DFT results

- monoclinic C16H14Br2CuN2O4 (space group No. 15): r²SCAN+rVV10 N 2p PDOS per atom integrated over occupied states 3.2, occupied N 2p band center relative to the valence band maximum -5.83 eV, H 1s PDOS per atom integrated over occupied states 0.7, occupied H 1s band center relative to the valence band maximum -6.54 eV, Cu 3d PDOS per atom integrated over occupied states 9.3, occupied Cu 3d band center relative to the valence band maximum -2.70 eV
- orthorhombic tin(II) sulfide (SnS) (space group No. 70): r²SCAN+rVV10 Sn 5s PDOS per atom integrated over occupied states 1.8, occupied Sn 5s band center relative to the valence band maximum -6.20 eV, Sn 5p PDOS per atom integrated over occupied states 1.7, S 3p PDOS per atom integrated over occupied states 4.6, occupied S 3p band center relative to the valence band maximum -3.74 eV
- rhombohedral Zn14Co3Gd2 (space group No. 166): DFT-r2SCAN Zn 3d PDOS per atom integrated over occupied states 10, band center ε_3d − EF of occupied Zn states -7.53 eV
- Nb2VIr (space group P42/mmc): DFT-r2SCAN Nb 4d PDOS per atom integrated over occupied states 4.3, band center ε_4d − EF of occupied Nb states -2.53 eV, V 3d PDOS per atom integrated over occupied states 3.8, band center ε_3d − EF of occupied V states -1.60 eV, Ir 5d PDOS per atom integrated over occupied states 7.8, band center ε_5d − EF of occupied Ir states -3.61 eV
- MgNb2Ir2 (space group P4/mbm): DFT-r2SCAN Nb 4d PDOS per atom integrated over occupied states 4.3, band center ε_4d − EF of occupied Nb states -2.80 eV, Ir 5d PDOS per atom integrated over occupied states 7.9, band center ε_5d − EF of occupied Ir states -3.46 eV
- orthorhombic AlTaB4 (space group No. 71): DFT-r2SCAN Ta 5d PDOS per atom integrated over occupied states 4.0, band center ε_5d − EF of occupied Ta states -4.39 eV, Al 3p PDOS per atom integrated over occupied states 1.4, band center ε_3p − EF of occupied Al states -8.49 eV, B 2p PDOS per atom integrated over occupied states 2.7, band center ε_2p − EF of occupied B states -6.13 eV
- Ca3InGa2 (space group P4/mmm): DFT-r2SCAN Ga 4p PDOS per atom integrated over occupied states 2.7, band center ε_4p − EF of occupied Ga states -1.47 eV
- orthorhombic Pd10YBa (space group No. 47): DFT-r2SCAN Ba 5p PDOS per atom integrated over occupied states 6.0, band center ε_5p − EF of occupied Ba states -12.76 eV, Y 4d PDOS per atom integrated over occupied states 1.7, band center ε_4d − EF of occupied Y states -2.64 eV, Pd 4d PDOS per atom integrated over occupied states 9.3, band center ε_4d − EF of occupied Pd states -2.53 eV
- orthorhombic GaZn2La6 (space group No. 69): DFT-r2SCAN Ga 4s PDOS per atom integrated over occupied states 1.2, band center ε_4s − EF of occupied Ga states -6.01 eV, Ga 4p PDOS per atom integrated over occupied states 2.0, band center ε_4p − EF of occupied Ga states -1.52 eV
- orthorhombic CoFe7 (space group No. 47): DFT-r2SCAN Fe 3d PDOS per atom integrated over occupied states 6.8, band center ε_3d − EF of occupied Fe states -2.40 eV, Co 3d PDOS per atom integrated over occupied states 7.8, band center ε_3d − EF of occupied Co states -2.51 eV
- hexagonal Bi3La3Ca2 (space group No. 193): r²SCAN+rVV10 Bi 6p PDOS per atom integrated over occupied states 4.0, band center ε_6p − EF of occupied Bi states -2.77 eV
- LaPd12 (space group I4/mmm): DFT-r2SCAN La 5d PDOS per atom integrated over occupied states 1.8, band center ε_5d − EF of occupied La states -2.69 eV, La 4f PDOS per atom integrated over occupied states 0.2, band center ε_4f − EF of occupied La states -1.84 eV, Pd 4d PDOS per atom integrated over occupied states 9.3, band center ε_4d − EF of occupied Pd states -2.45 eV
- GaV2O6 (space group Cm): r²SCAN+U Ga 4s PDOS per atom integrated over occupied states 0.5, occupied Ga 4s band center relative to the valence band maximum -7.69 eV, Ga 4p PDOS per atom integrated over occupied states 0.7, occupied Ga 4p band center relative to the valence band maximum -5.68 eV, V 3d PDOS per atom integrated over occupied states 2.9, occupied V 3d band center relative to the valence band maximum -4.82 eV
- CrNbTe4 (space group P2/m): r²SCAN+rVV10 Te 5p PDOS per atom integrated over occupied states 4.3, band center ε_5p − EF of occupied Te states -2.95 eV
- RbTiF4 (space group Cmcm): r²SCAN+U Rb 4p PDOS per atom integrated over occupied states 6.0, occupied Rb 4p band center relative to the valence band maximum -10.67 eV, Ti 3d PDOS per atom integrated over occupied states 1.9, occupied Ti 3d band center relative to the valence band maximum -3.54 eV, F 2p PDOS per atom integrated over occupied states 5.7, occupied F 2p band center relative to the valence band maximum -5.55 eV
- orthorhombic InBa2TeSe5 (space group No. 36): r²SCAN+rVV10 Ba 5p PDOS per atom integrated over occupied states 6.0, band center ε_5p − EF of occupied Ba states -13.32 eV, In 5s PDOS per atom integrated over occupied states 1.1, band center ε_5s − EF of occupied In states -6.61 eV, In 5p PDOS per atom integrated over occupied states 1.6, Te 5s PDOS per atom integrated over occupied states 1.9
- cubic Co4MgTb (space group No. 216): DFT-r2SCAN Tb 5d PDOS per atom integrated over occupied states 2.9, band center ε_5d − EF of occupied Tb states -2.64 eV, Co 3d PDOS per atom integrated over occupied states 7.8, band center ε_3d − EF of occupied Co states -2.54 eV
- orthorhombic Zn5Ni6V (space group No. 65): DFT-r2SCAN V 3d PDOS per atom integrated over occupied states 4.0, band center ε_3d − EF of occupied V states -2.47 eV, Ni 3d PDOS per atom integrated over occupied states 9.0, band center ε_3d − EF of occupied Ni states -2.05 eV, Zn 3d PDOS per atom integrated over occupied states 10, band center ε_3d − EF of occupied Zn states -7.45 eV
- orthorhombic Ru5VNb2 (space group No. 55): DFT-r2SCAN Nb 4d PDOS per atom integrated over occupied states 4.0, band center ε_4d − EF of occupied Nb states -3.29 eV, V 3d PDOS per atom integrated over occupied states 3.7, band center ε_3d − EF of occupied V states -2.64 eV, Ru 4d PDOS per atom integrated over occupied states 7.3, band center ε_4d − EF of occupied Ru states -2.92 eV
- orthorhombic NiHfGe (space group No. 62): DFT-r2SCAN Hf 5d PDOS per atom integrated over occupied states 3.1, band center ε_5d − EF of occupied Hf states -2.82 eV, Ni 3d PDOS per atom integrated over occupied states 8.9, band center ε_3d − EF of occupied Ni states -2.34 eV, Ge 4s PDOS per atom integrated over occupied states 1.3, band center ε_4s − EF of occupied Ge states -9.79 eV
- α-lead monoxide: r²SCAN+rVV10 Pb 6s PDOS per atom integrated over occupied states 1.7, occupied Pb 6s band center relative to the valence band maximum -6.50 eV, Pb 6p PDOS per atom integrated over occupied states 1.2, occupied Pb 6p band center relative to the valence band maximum -3.01 eV, O 2p PDOS per atom integrated over occupied states 4.9, occupied O 2p band center relative to the valence band maximum -2.84 eV
- orthorhombic Y2SbSe (space group No. 59): r²SCAN+rVV10 Y 4d PDOS per atom integrated over occupied states 2.1, Sb 5s PDOS per atom integrated over occupied states 1.5, band center ε_5s − EF of occupied Sb states -10.01 eV, Sb 5p PDOS per atom integrated over occupied states 3.9, band center ε_5p − EF of occupied Sb states -3.06 eV, Se 4p PDOS per atom integrated over occupied states 4.6
- tetragonal In5RhHo (space group No. 123): DFT-r2SCAN Ho 5d PDOS per atom integrated over occupied states 2.4, band center ε_5d − EF of occupied Ho states -2.51 eV, Rh 4d PDOS per atom integrated over occupied states 8.5, band center ε_4d − EF of occupied Rh states -2.58 eV, In 5s PDOS per atom integrated over occupied states 1.1, band center ε_5s − EF of occupied In states -5.99 eV
- monoclinic IrRh2Ge4 (space group No. 12): DFT-r2SCAN Ge 4p PDOS per atom integrated over occupied states 2.5, band center ε_4p − EF of occupied Ge states -3.47 eV